Simulation summary

[DFT (r2SCAN)] orthorhombic TaAlGe (F222, #22): quadrupole coupling size (Ge) = 41.6 MHz, highest NQR line (Ge) = 6.86 MHz
[r²SCAN+rVV10] BaSrNiZn (R3m): quadrupole coupling size (Sr) = 5.90 MHz, highest NQR line (Sr) = 0.983 MHz, field gradient Vzz (Ni) = 3.23 ×10²¹ V/m², field gradient's asymmetry (Ni) = 0.00, quadrupole coupling size (Ni) = 12.6 MHz, highest NQR line (Ni) = 6.32 MHz
[DFT (r2SCAN)] hexagonal ordered ZrZnGa0.5Al0.5 (P-6m2, #187): quadrupole coupling size (Ga) = 22.1 MHz, highest NQR line (Ga) = 11.1 MHz, field gradient Vzz (Al) = 1.86 ×10²¹ V/m², field gradient's asymmetry (Al) = 0.00, quadrupole coupling size (Al) = 6.60 MHz, highest NQR line (Al) = 1.98 MHz
[DFT (r2SCAN)] rhombohedral LiLu(CO3)2 (R-3, #148): quadrupole coupling size (O) = 7.56 MHz, highest NQR line (O) = 2.03 MHz